{"formula": "KCu3O4", "sg": "C2/m", "xc": "r2SCAN", "volume per atom [Å³ per atom]": 16.0}
{"formula": "LiCa2Mn2P3", "sg": "Cmcm", "xc": "HSE06", "volume per atom [Å³ per atom]": 20.0}